GaK2Li3O4 [P21/c], under biaxial strain of +0.8% in the (001) plane
functional: DFT-PBE
cell volume per atom: 12.9 Å³ per atom